- ordered Sr0.8Ca0.2S (100) [I4/mmm, #139], 6.3 Å thick: optB88-vdW (remark: doubtful: it includes the strain energy of another functional's geometry) surface energy 1.11 J/m2
- intermetallic Sc2Cu2In (100) [P4/mbm, #127], 14.3 Å thick: optB86b-vdW (remark: doubtful: it includes the strain energy of another functional's geometry) surface energy 1.64 J/m2
- anatase-type ZrO2 [I41/amd], (110) surface, 7.1 Å film: MACE-MPA-0 (machine-learned potential) surface energy 1.45 J/m2 [observed: ZrO2 (monoclinic, P21/c): mean surface energy 3.4 J/m² (surface enthalpy, anhydrous surface, averaged over facets, calorimetry on nanoparticles)]
- Hg3SeTe4Zn2 (010) [Imm2, #44], 8.9 Å thick: HSE06 hybrid DFT surface energy 0.18 J/m2
- MgPdF6 (magnesium palladium fluoride) [R-3, #148], (10-10) facet, 4.3 Å thick: r2SCAN meta-GGA surface energy 0.84 J/m2
- Ga3AlN2As2 [Cm], (010) surface, 8.9 Å film: MS0 (remark: doubtful: it includes the strain energy of another functional's geometry) surface energy -0.01 J/m2
- intermetallic ZrRh2 (100) [Pnma, #62], 8.3 Å thick: HSE06 hybrid DFT (remark: doubtful: it includes the strain energy of another functional's geometry) surface energy 2.14 J/m2
- MgSc4Al5 [P4/mmm], (101) surface, 12.5 Å film: r2SCAN meta-GGA surface energy 1.45 J/m2
- Rb2AgBiCl6 [I4/m], (100) surface, 11.0 Å film: r2SCAN meta-GGA surface energy 0.22 J/m2
- LaAl3O6 (lanthanum aluminum oxide) [C2/c, #15], (001) facet, 10.9 Å thick: HISS (remark: doubtful: it includes the strain energy of another functional's geometry) surface energy 1.73 J/m2
- intermetallic Y2Pd2In (100) [P4/mbm, #127], 7.7 Å thick: DFT (PBEsol) surface energy 1.47 J/m2
- intermetallic V2Pt3 (110) [I4/mmm, #139], 3.8 Å thick: DFT (PBEsol) surface energy 2.73 J/m2
- intermetallic Hf3ZrIn3 (0001) [P63/m, #176], 12.5 Å thick: optB88-vdW (remark: doubtful: it includes the strain energy of another functional's geometry) surface energy 1.35 J/m2
- Ti2NbSi6 (titanium niobium silicide) [C222, #21], (001) facet, 13.1 Å thick: DFT (PBEsol) surface energy 2.19 J/m2
- ZrPdGe (zirconium palladium germanide) [Pnma, #62], (001) facet, 11.5 Å thick: r2SCAN meta-GGA surface energy 2.24 J/m2
- intermetallic Y5NiAu4 (110) [P4/mmm, #123], 9.9 Å thick: SevenNet-l3i5 (machine-learned potential) surface energy 0.66 J/m2
- intermetallic RuPdGa2 (110) [P4/mmm, #123], 4.3 Å thick: HSE06 hybrid DFT (remark: doubtful: it includes the strain energy of another functional's geometry) surface energy 1.69 J/m2
- intermetallic Ti3Fe2Pd (110) [P4/mmm, #123], 8.1 Å thick: HSE06 hybrid DFT (remark: doubtful: it includes the strain energy of another functional's geometry) surface energy 2.50 J/m2
- intermetallic W2RuPt (100) [I4/mmm, #139], 3.9 Å thick: DFT (PBEsol) surface energy 3.31 J/m2
- CaPtAuAl2 [P4/nmm], (100) surface, 6.4 Å film: r2SCAN+SOC (remark: doubtful: it includes the strain energy of another functional's geometry) surface energy 1.11 J/m2
- La3NSeTe (110) [P21/m, #11], 3.8 Å thick: r2SCAN meta-GGA surface energy 0.69 J/m2
- intermetallic Ta5Ru6Pt (001) [Immm, #71], 6.3 Å thick: optPBE-vdW (remark: doubtful: it includes the strain energy of another functional's geometry) surface energy 2.76 J/m2
- MoNi2 [P6/mmm], (10-11) surface, 10.2 Å film: r2SCAN meta-GGA surface energy 2.81 J/m2
- Mg6S5Se (010) [C2/m, #12], 5.5 Å thick: r2SCAN+D3(BJ) (remark: doubtful: it includes the strain energy of another functional's geometry) surface energy 1.41 J/m2
- BC2LaY (100) [I4mm, #107], 11.2 Å thick: DFT (PBEsol) (remark: doubtful: the cells may differ in a second way, such as a distortion that only some of them made, so their differences needn't come from the stated change) surface energy 1.49 J/m2
- La3In2Ga [P-3m1], (10-10) surface, 4.7 Å film: DFT (PBEsol) surface energy 0.98 J/m2
- RbSnCl3 [P21/m], (100) surface, 11.0 Å film: PBEsol+D3 (remark: doubtful: it includes the strain energy of another functional's geometry) surface energy 0.28 J/m2
- intermetallic TiPdZnAl (110) [F-43m, #216], 6.5 Å thick: PET-OMAD-S (machine-learned potential) surface energy 1.52 J/m2
- intermetallic Ir2ZnAl (110) [Fm-3m, #225], 8.5 Å thick: r2SCAN meta-GGA surface energy 2.31 J/m2
- intermetallic Sc3Hf4Zr4 (110) [Immm, #71], 7.7 Å thick: r2SCAN+SOC (remark: doubtful: it includes the strain energy of another functional's geometry) surface energy 1.62 J/m2
- RaCa2As2 [P-3m1], (11-20) surface, 4.9 Å film: HSE06 hybrid DFT surface energy 0.62 J/m2
- intermetallic Sc2NiAg (110) [P4/mmm, #123], 6.7 Å thick: r2SCAN+rVV10 surface energy 1.45 J/m2